DFT results

With harmonic transition-state theory on optB88-vdW//rev-vdW-DF2, we obtain for the reaction Ti(N(CH3)2)* → Ti(CH3NCH2)* + H* on Si-terminated C54-TiSi2(111) (remark: the same calculation in rev-vdW-DF2 missed its lab check on barriers; the barrier may be too low, as DFT didn't follow the whole path) a log10 of the forward rate coefficient in s⁻¹ at 200 °C of 2.1, a log10 of the forward rate coefficient in s⁻¹ at 300 °C of 3.9, a log10 of the forward rate coefficient in s⁻¹ at 400 °C of 5.2 and a log10 of the site-normalized backward rate constant in s⁻¹ at unit coverages, 300 °C of 8.3.

Calculations on HCl(ads) → Cl(ads) + H(ads) on Rh(111) at 6.0 nm⁻² I precoverage (1.01 nm² cell) with harmonic transition-state theory on r²SCAN+rVV10//rev-vdW-DF2 (remark: the same calculation in rev-vdW-DF2 missed its lab check on clean surfaces' barriers; the slab's lower magnetic state isn't used) yield a log10 of the forward rate coefficient in s⁻¹ at 200 °C of 11.5, a log10 of the forward rate coefficient in s⁻¹ at 300 °C of 11.5, a log10 of the forward rate coefficient in s⁻¹ at 400 °C of 11.6 and a log10 of the site-normalized backward rate constant in s⁻¹ at unit coverages, 300 °C of 5.9.

Calculations on the reaction CH3C(N)CH2O* → CH3C(N)CHO* + H* on Cu(111) with harmonic transition-state theory on rev-vdW-DF2 (remark: this method missed its lab check on barriers) yield a log10 of the forward rate coefficient in s⁻¹ at 200 °C of 4.2, a log10 of the forward rate coefficient in s⁻¹ at 300 °C of 5.7, a log10 of the forward rate coefficient in s⁻¹ at 400 °C of 6.8 and a log10 of the site-normalized backward rate constant in s⁻¹ at unit coverages, 300 °C of 6.2.

Calculations on *CHCC → *CH + *C2 on the Si-terminated (112) facet of tetragonal-phase MoSi2 with harmonic transition-state theory on RPBE//rev-vdW-DF2 (remark: the surface itself rearranges; a much lower path may exist) yield a log10 of the forward rate coefficient in s⁻¹ at 200 °C of -11.4, a log10 of the forward rate coefficient in s⁻¹ at 300 °C of -7.1, a log10 of the forward rate coefficient in s⁻¹ at 400 °C of -4.1 and a log10 of the site-normalized backward rate constant in s⁻¹ at unit coverages, 300 °C of 1.0.

With harmonic transition-state theory on RPBE//rev-vdW-DF2, we obtain for the reaction (CH3)3CNH* → CH3C(CH3)NH* + CH3* on N/Ti-terminated TiN(100) a log10 of the forward rate coefficient in s⁻¹ at 200 °C of -3.9, a log10 of the forward rate coefficient in s⁻¹ at 300 °C of -0.9, a log10 of the forward rate coefficient in s⁻¹ at 400 °C of 1.2 and a log10 of the site-normalized backward rate constant in s⁻¹ at unit coverages, 300 °C of 1.3.

With harmonic transition-state theory on r²SCAN+rVV10//rev-vdW-DF2, we obtain for the bond-breaking step H2O* → OH* + H* on fluorine-precovered molybdenum (110), 10.7 F nm⁻² (1.12 nm² cell) (remark: the same calculation in rev-vdW-DF2 missed its lab check on clean surfaces' barriers; the layer has a lower arrangement that the search missed; the barrier may be too high, as the path starts above the reactants' lowest state) a log10 of the forward rate coefficient in s⁻¹ at 200 °C of 5.2, a log10 of the forward rate coefficient in s⁻¹ at 300 °C of 6.6, a log10 of the forward rate coefficient in s⁻¹ at 400 °C of 7.6 and a log10 of the site-normalized backward rate constant in s⁻¹ at unit coverages, 300 °C of -3.4.

Calculations on the elementary step IrF2* + * → IrF* + F* on Ir(211) with harmonic transition-state theory on rev-vdW-DF2 (remark: this method missed its lab check on barriers; no saddle was found on the path) yield a log10 of the forward rate coefficient in s⁻¹ at 200 °C of 12.8, a log10 of the forward rate coefficient in s⁻¹ at 300 °C of 13.0, a log10 of the forward rate coefficient in s⁻¹ at 400 °C of 13.1 and a log10 of the site-normalized backward rate constant in s⁻¹ at unit coverages, 300 °C of 5.6.

With harmonic transition-state theory on optB88-vdW//rev-vdW-DF2, we obtain for C2H4(a) → 2 CH2(a) over Ru(10-11) (remark: the same calculation in rev-vdW-DF2 missed its lab check on barriers) a log10 of the forward rate coefficient in s⁻¹ at 200 °C of 5.1, a log10 of the forward rate coefficient in s⁻¹ at 300 °C of 6.6, a log10 of the forward rate coefficient in s⁻¹ at 400 °C of 7.6, a log10 of the site-normalized backward rate constant in s⁻¹ at unit coverages, 300 °C of 3.5 and a log10 of the reactive sticking coefficient at 300 °C of 0.0.